Simulation summary

| Formula | Case | Functional | Remark | ⁶⁷Zn C_Q [MHz] |
|---|---|---|---|---|
| reduced-density amorphous InGaZnO₄ (ρ = 4.75 g cm⁻³) | Zn atom (bonded to 3 O at 1.86 to 1.97 Å), defect-free, quenched sample 1 | HSE06 on r²SCAN geometries | such values missed their lab check; a learned potential made the glass | 50.6 |